Computed values

According to PBEsol on HSE06 geometries, a gold–aluminum defect pair (Au_{Si}–Al_{Si}) in diamond cubic silicon (charge -1, spin 1/2, about Cs symmetry, nucleus: Si with 3 Si at 2.32 to 2.36 Å and 1 Au at 2.36 Å, 4.11 Å from the atom with the most spin) (remark: rough, as it's sensitive to the k-mesh; the isotropic part lacks core polarization) has an isotropic ²⁹Si hyperfine parameter A_iso of 12.0 MHz and an anisotropic ²⁹Si hyperfine constant b (A∥ = a + 2b) of 0.83 MHz.
According to DD-PBE0 on HSE06 geometries, B on Si's site in 3C-SiC (space group F-43m) (3C polytype, charge 0, spin 1/2, about C3v symmetry, nucleus: Si with 4 C at 1.89 Å, 3.47 Å from the atom with the most spin, mean of 3 alike) (remark: the isotropic part lacks core polarization) has an isotropic ²⁹Si hyperfine parameter A_iso of 2.93 MHz and an anisotropic ²⁹Si hyperfine constant b (A∥ = a + 2b) of -0.30 MHz.